Calculated properties

## Hf-Ru-In compound Hf5Ru4In (P4/mmm), (110) surface, film 9.0 angstroms in thickness
HISS results
computed Eg: 0.00 eV

## L12 YbTl3 (111), film 8.2 angstroms in thickness
DFT (r2SCAN) results
remark: 4f levels left out
computed Eg: 0.00 eV

## thallium zirconium bromide (Tl2ZrBr6) (C2/m)
hybrid DFT (HSE06) results
computed Eg: 3.65 eV

## La2GeI2 (C2/m)
HSE06+D3 results
computed Eg: 0.71 eV

## TaTe3 (P21/m), sheet, 2 layers
r2SCAN+D3(BJ)-ATM+SOC results
computed Eg: 0.00 eV

## RhPoAt (C2/m), free-standing 2D crystal, 1 layer thick
HSE06+D3(BJ) results
computed Eg: 1.28 eV

## Sc5CuSe2S6 (R3m)
hybrid DFT (HSE06) results
computed Eg: 2.10 eV

## cobalt nickel germanide (CoNiGe), (10-10)-oriented film, thickness ≈ 11 Å, indices referred to the ordered cell, Ir substituted for the outermost Co
hybrid DFT (HSE06) results
computed Eg: 0.00 eV

## Rb3AuI2 (I4/mmm), (100) surface, 7.6 Å film
DFT (r2SCAN) results
computed Eg: 3.03 eV

## La-Y-Rh-Cu compound LaYRhCu (F-43m)
DFT-PBEsol results
computed Eg: 0.00 eV

## Sc-Ga-Sn compound Sc2GaSn3, (001)-oriented film, ~8 Å thick, indexed on the ordered crystal's axes
hybrid DFT (HSE06) results
computed Eg: 0.00 eV

## Mo-Ru-Al compound MoRuAl (I4mm), (110) surface, film 6.2 angstroms in thickness
DFT-PBEsol results
computed Eg: 0.00 eV